Calculated properties

With derived from HSE06, and from the study of doping limits (r2SCAN+rVV10, against HSE06's band edges), we obtain for Cd3BeS4 (I-42m) a doping-limit window width of 3.04 eV.
Calculations on AlSb (F-43m) with derived from HSE06, and from the study of doping limits (r2SCAN, against HSE06's band edges) yield a doping-limit window width of 2.39 eV.
With derived from HSE06, and from the study of doping limits (r2SCAN+rVV10, against HSE06's band edges), we obtain for RbYTe2 (P63/mmc) a doping-limit window width of 3.62 eV.
With derived from HSE06, and from the study of doping limits (r2SCAN+rVV10, against HSE06's band edges), we obtain for CsTm2Cu3Se5 (Cmcm) a doping-limit window width of 0.65 eV.
Calculations on Mg3Te2Se (Cc) with derived from HSE06, and from the study of doping limits (r2SCAN+rVV10, against HSE06's band edges) yield a doping-limit window width of 3.17 eV.
Calculations on TiSnO4 (Pmn21) with derived from HSE06, and from the study of doping limits (r2SCAN, against HSE06's band edges) yield a doping-limit window width of 2.41 eV.
Calculations on Na2GeSe3 (P21/c) with derived from HSE06, and from the study of doping limits (r2SCAN+rVV10, against HSE06's band edges) yield a doping-limit window width of 1.52 eV.
Calculations on tetragonal AgGaS2 with derived from HSE06, and from the study of doping limits (r2SCAN, against HSE06's band edges) yield a doping-limit window width of 1.78 eV.